Q: What does AM05 give for tetragonal ScHfRhZn in P4mm (remark: doubtful)?
A: The N(E) within ~0.2 eV of E$_{F}$ is 0.834 states/eV per atom and the mean carrier speed at the Fermi energy is 2.963 10⁵ m/s.